Si₂H₆* → 2 SiH₃* over Br-covered, Si-terminated NbSi₂(101̄2) at an Br density of 6.5 nm⁻², 1.53 nm² cell by rev-vdW-DF2 (remark: not checked against measurements; the surface itself rearranges; an adsorbed state may be short-lived) -> reaction energy E_rxn, non-interacting separate adsorbates -0.29 eV
hexagonal La2O3 (P-3m1), C on La's site, net spin 1 μB at charge -2 and 2 μB at charge -3, in a metastable form at charge -2 by DD-r2SCAN (remark: one charge is never the lowest (negative U); the same atoms are lower as another defect; such values missed their lab check) -> E_rel (q = -2, from the q = -3 geometry) 1.36 eV, E_rel (q = -3, from the q = -2 geometry) 1.25 eV
β-Ga2O3 (C2/m), Hf on Ga's site next to Zn on Ga's site, in its lowest form at each charge by r2SCAN (remark: not checked against measurements) -> V_rel (q = +1, E_F = VBM) 10.6 Å³, Ω_rel for q = +1 with E_F at the conduction-band minimum 17.8 Å³
CH₃NH₂ adsorbed on Al/Cu-terminated η2-CuAl (001) (b < c < a axis convention) by detailed balance with unit sticking on RPBE//rev-vdW-DF2 (remark: the same calculation in rev-vdW-DF2 missed its lab check on binding energies) -> log10(k_des/s⁻¹) at 200 °C 9.0, log10(k_des/s⁻¹) at 300 °C 10.3, log10(k_des/s⁻¹) at 400 °C 11.1
wurtzite BeO (P6₃mc), B on the O site (B_O), charge -3, no free-carrier scattering, averaged over directions by r2SCAN + T-matrix and Boltzmann transport (remark: this method missed its lab check on dopants that give free carriers; the defect's scattering is probably a little low) -> lattice thermal conductivity at 300 K for a defect concentration of 1 × 10¹⁷ cm⁻³ 353 W/(m K), κ_L at 300 K with 1 × 10¹⁸ defects/cm³ 345 W/(m K), lattice thermal conductivity at 300 K for a defect concentration of 1 × 10¹⁹ cm⁻³ 285 W/(m K), phonon thermal conductivity at 300 K and a defect density of 1 × 10²⁰ cm⁻³ 136 W/(m K), 300 K lattice thermal conductivity at a defect density of 1E21 cm-3 47.0 W/(m K)
m-ZrO₂, Sn on the Zr site (Sn_Zr), net spin 1 μB at charge -1 and 0 μB at charge -2 by HISS (remark: one charge is never the lowest (negative U); the host also self-traps holes; such values missed their lab check) -> vertical emission energy for radiative capture of a hole by the defect in charge state -2 3.55 eV, optical ionization energy (vertical) for hole detrapping from charge -1 5.97 eV
initially bare Al(111), then modified (added F: 21.8 per nm²), recoil ejection of F from the surface, kick along the outward normal to the F atom, which has 2 F-Al bonds to the surface and is outermost, 0.83 nm² cell at 0 K by r2SCAN+rVV10 on r2SCAN geometries (remark: the same calculation in r2SCAN missed its lab check on differences between elements' cohesive energies) -> neutral F removal energy at frozen geometry 8.00 eV
gas-to-solid reaction forming one HfSi(s) from HfCl₄(g) and 3 SiH₃CH₃(g), with 2 SiCl₂(g), 3 H₂(g) and 3 CH₄(g) as by-products by rev-vdW-DF2 (remark: this method missed its lab check, putting depositions too far uphill) -> electronic contribution to the reaction energy 2.60 eV, Δ_rG at 200 °C, p_i = 1 bar for every gas 0.38 eV, Δ_rG at 300 °C, p_i = 1 bar for every gas -0.07 eV, Δ_rG at 400 °C, p_i = 1 bar for every gas -0.52 eV
freestanding (110)-oriented tetragonal Hf₀.₅Zr₀.₅O₂ (P42/nmc) thin film with a thickness of 6 cation layers, indexed on a 3.6 × 3.6 × 5.2 Å cell, Hf and Zr in alternate planes, with 1 × (O replaced by 2 Cl) on each face per 26 Å² cell by r2SCAN+rVV10 (remark: not checked against measurements; the film left that phase as it relaxed, and what it became depends on the search; the bare film is only metastable) -> E_sub per substitution of 2 Cl for one O on the pristine slab, using HCl and producing H₂O (negative when energetically favoured) -2.060 eV
zinc-blende ZnSe (F-43m), Se on Zn's site, net spin 1 μB at charge +1 and 0 μB at charge 0 by r2SCAN (remark: such energies were too low in their lab check) -> vertical PL energy, conduction band electron captured by the defect at q = +1 1.08 eV, vertical absorption energy for exciting an electron from the defect at charge 0 to the conduction band 1.87 eV, optical ionization energy (vertical) for hole detrapping from charge +1 0.80 eV
quartz (SiO₂) (P3₂21), Ga-Ge pair (Ga_Si–Ge_Si), charge +1, spin 1, about C1 symmetry, nucleus: Ga with 4 O at 1.73 to 1.95 Å, part of the defect, 1.95 Å from the atom with the most spin by DD-PBE0 on HSE06 geometries -> ⁶⁹Ga quadrupole coupling constant -64.3 MHz, spin density integrated over the atom's Voronoi cell -0.012 electrons
7.8 HF nm⁻² on initially bare Si(111) with the (2×2) adatom–rest-atom reconstruction, removal of one surface atom as SiF2(g), 1.53 nm² cell by RPBE//r2SCAN+rVV10 (remark: not checked against measurements; a rebuilt layer, which a real surface needn't reach; an upper bound) -> energy of removal at the most favourable site found, using surface ligands where any are needed 0.83 eV
C-type Y₂O₃, Sr on the Y site (Sr_Y), on the 8a site with 6 O neighbours at a mean 2.28 Å by HSE06 (remark: the host's gap may be too narrow; not checked against measurements) -> transition level (+1/−1) above E_v 0.85 eV, transition level (+1/−1) below E_c 4.81 eV
monoclinic HfO₂ (P2₁/c), Al-Lu pair (Al_Hf–Lu_Hf), charge -1, spin 1/2, about C1 symmetry by r2SCAN on HSE06 geometries (remark: this charge is never the stable one) -> net unpaired spin on all aluminum atoms combined -0.01 electrons, net unpaired spin on all hafnium atoms combined -0.02 electrons, net unpaired spin on all lutetium atoms combined 0.01 electrons, net unpaired spin on all oxygen atoms combined 1.01 electrons
bond-breaking step MoF₆* → MoF₅* + fluorine adatom on molybdenum (110) with a preadsorbed CH₃ density of 3.6 nm⁻², 1.12 nm² cell by rev-vdW-DF2 (remark: this method missed its lab check on clean surfaces' barriers; it may split as it lands; the saddle is mainly another motion than the bond's breaking; further bonds break past the saddle) -> activation energy from the adsorbed reactant 0.58 eV
the gas-phase oxidative addition TaHCp2 + H2O → TaH2Cp2(OH) by transition-state theory with Eckart tunneling on r2SCAN-D4//ωB97X-D3(BJ) (remark: the same calculation in ωB97M-V missed its lab check on rates; needs a change of spin, so may be far slower; may be far slower at low pressure; a path in another spin may be far faster; strong spin-orbit coupling is left out) -> common logarithm of the limiting high-pressure second-order rate constant in cm³/(molecule·s) at 100 °C via the singlet pathway -13.7, common logarithm of the limiting high-pressure second-order rate constant in cm³/(molecule·s) at 200 °C via the singlet pathway -13.8, common logarithm of the limiting high-pressure second-order rate constant in cm³/(molecule·s) at 300 °C via the singlet pathway -13.8, common logarithm of the limiting high-pressure second-order rate constant in cm³/(molecule·s) at 400 °C via the singlet pathway -13.7
amorphous GeSe2, one H2O molecule, at one cell's bottleneck, centred 2.47 Å from the nearest atom of the undisturbed glass, closest contact H to Se 2.38 Å by transition-state theory on r2SCAN+rVV10 (remark: not checked against measurements; a learned potential made the glass; bonds of the glass change; a lower path may be missing; the top is approximate, as no saddle converged; uncertain by an order of magnitude or more; a real film may be far more permeable) -> decadic logarithm of the gas permeability coefficient in mol·m⁻¹·s⁻¹·Pa⁻¹ for that cell at infinite dilution and 200 °C -16.4, decadic logarithm of the gas permeability coefficient in mol·m⁻¹·s⁻¹·Pa⁻¹ for that cell at infinite dilution and 400 °C -15.8
gas-phase dissociative electron attachment e⁻ + Te(NH2)(NEt2) → Te(NH2) + NEt2⁻ by PBE0-D3(BJ)//ωB97X-D3(BJ) (remark: not checked against measurements) -> thermodynamic threshold (T = 0 K) 1.15 eV
bare Pd(111), Mo atom (in Cl4Mo; bonded to 4 Cl, and to 4 Pd of the surface) of the adsorbed product of the step MoCl5 → MoCl4* + Cl*, coverage 0.95 per nm² by r2SCAN+rVV10 (remark: may be in another magnetic state; the product may have lower forms) -> smallest bond length d(Mo–Cl) 2.40 angstrom, d_max(Mo–Cl) 2.43 angstrom, shortest Mo(adsorbate)–Pd(surface) bond length 2.50 angstrom, longest Mo–Pd(surf) bond length 3.24 angstrom, vertical distance above the highest heavy atom of the adsorbate-free surface 1.9 angstrom
tetragonal P42/nmc phase of ZrO₂ with Y (3.12% of cation sites) and Gd (3.12% of cation sites), charge-balanced by vacancies on 1.56% of the O sublattice, stress-free, one quasi-random Zr30YGdO63 cell by PBEsol (remark: not checked against measurements; 4f levels left out) -> calculated band gap (counting any defect levels) 3.95 eV
pristine (111) facet of Ir, ordered monolayer of the carboxylic acid C7H6O2 (R-COOH → RCOO* + ½ H2, R = phenyl), 4.49 molecules per nm², 2 per cell by rev-vdW-DF2 (remark: this kind of calculation missed its lab check; such changes were mostly too negative) -> work function change upon coating -2.34 eV
antimonselite (Sb₂Se₃), W interstitial (Wᵢ) by HSE06 (remark: a lower state may be missing; the guest may have taken a host atom's site; spin-orbit coupling matters here, and is left out; less sure for a partly filled d or f shell; this method missed its lab check) -> triple donor level (+3/+2) above E_v 0.86 eV, triple donor level (+3/+2) below E_c 0.59 eV, transition level (+2/−1) above E_v 1.02 eV, transition level (+2/−1) below E_c 0.43 eV
[Co(NO₃)₃(H₂O)₃]- (solvent: water), octahedral, quartet, ligand bound by 3 O; ligand, in any protonation state: nitrate by ωB97M-V/SMD//B3LYP-D4 with no outer waters -> E(HOMO) -10.123 eV, LUMO energy (may be a diffuse state) 0.385 eV, Gibbs energy of solvation in a continuum solvent -243.9 kJ/mol, μ about the COM 14.72 D
4H-SiC, Ga on the C site (Ga_C), 4H polytype, hexagonal (h) C site, neutral, 1 unpaired electron, averaged over directions by PBEsol (partly with r2SCAN force constants) + T-matrix and Boltzmann transport (remark: the same calculation in r2SCAN missed its lab check; leaves out scattering by the defect's spin or reorientation; rough, as it's largely extrapolated to long waves; rough, as its electronic state depends on the k-points; sensitive to a small gap between the defect's levels) -> 300 K lattice thermal conductivity at a defect density of 1E21 cm-3 42.6 W/(m K)
clean (110) surface of GaSb, reaction Te (adatom) + Sb (top layer) → Te (top layer) + Sb (adatom) (an adatom's exchange into the top layer), 1.58 nm² cell by transition-state theory on HSE06-D3(BJ)//r2SCAN+rVV10 (remark: not checked against measurements) -> common logarithm of the reaction rate constant over the barrier (s⁻¹) at T = 400 °C 7.7, common logarithm of the reaction rate constant over the barrier (s⁻¹) at T = 550 °C 8.7, common logarithm of the reaction rate constant over the barrier (s⁻¹) at T = 700 °C 9.3
single nitrogen atom on the (0001) face of hafnium by PBEsol -> distance to the closest Hf atom at the energetically most favorable site 2.02 angstrom, vertical adatom height in the most favourable adsorption site, referenced to the clean surface's outermost atom 1.04 angstrom, Hirshfeld spin moment (absolute value) of the adsorbed atom at its global-minimum adsorption site 0.00 Bohr magnetons, relative energy of the hcp site with respect to the fcc site 0.028 eV
pristine copper (100) substrate, C atom (in C2H5; bonded to 2 H and C, and to 2 Cu of the surface) of the adsorbed product of the step ZnEt2 → ZnEt* + Et*, coverage 0.99 per nm² by RPBE ΔSCF on r2SCAN+rVV10 geometries (remark: not checked against measurements; the product may have lower forms) -> C 1s core-level shift vs. C bonded to 3 H and C in gaseous DEZ (adsorbate-free surface work function added) -2.46 eV
wurtzite AlN (P63mc), C on N's site next to interstitial H, charge +4, C1 symmetry, local vibrational mode: the 2nd highest of 4, a bend or wag of H across its bond to C by HSE06 at r2SCAN's lattice (remark: the structure may be metastable in r2SCAN) -> mode frequency (harmonic) 1354 1/cm
Al₂O₃ on InGaZn₄O₇ (both amorphous), O atom (bonded to 1 Ga at 1.86 Å and 3 Zn at 2.00 to 2.11 Å; 3.3 Å from the defect's centre; 4.2 Å into the amorphous InGaZn4O7 from the interface) at an O vacancy (charge +2; 1.0 Å into the amorphous InGaZn4O7 from the interface) in a stack by r2SCAN ΔSCF on HSE06 geometries (remark: atoms' shifts narrowly missed their lab check; one small model of the interface; includes a wider rearrangement of the stack) -> O 1s core-level shift (CLS) referenced to the same atom in the defect-free cell 0.06 eV
Si-Si back-bond oxidation of edge SiH(OH)-Si on an H-saturated Si10 cluster mimicking a (100) silicon face, by H₂O₂ and HCl in water, 3 further explicit waters, etchant at 1 mol/L, its parts already together, multistep oxidation by PBE0-D3(BJ)/SMD//B3LYP-D4 (remark: this method missed its lab check) -> Gibbs free energy of the reactant complex relative to the separated reactants at 25 °C 12.8 kJ/mol, free energy of the adduct intermediate relative to the isolated reactants at 25 °C 55.9 kJ/mol, Gibbs free energy of TS2 (Si–O bond formation, Si–Si and O–O bond cleavage, 2 H transfers) relative to the separated reactants at 25 °C 94.8 kJ/mol, relative Gibbs energy of the post-reaction complex (25 °C, separated reactants as zero) -474.8 kJ/mol
rhenium interstitial in amorphous Ta₅₀N₃₂O₁₈, relaxed from the largest voids, mean over sites by RPBE on r2SCAN geometries (remark: not checked against measurements; a learned potential made the glass; the glass settled further at some sites) -> incorporation energy with respect to bulk Re 1.88 eV
lanthanum substituting for aluminum near the interface of amorphous Al₂O₃ on amorphous InGa₃Zn₂O₈, 0.4 Å into the amorphous InGa3Zn2O8 from interface 1, at a site bonded to 5 O by TASK (remark: one site in one model; one charge is only metastable; the glass itself may hold the carrier; not converged with the cell's size) -> (+1/0) charge transition level above the VBM of amorphous InGa₃Zn₂O₈ -0.22 eV